1. AlScF<sub>6</sub> (space group R-3, no. 148): DFT-r2SCAN bulk modulus 21 GPa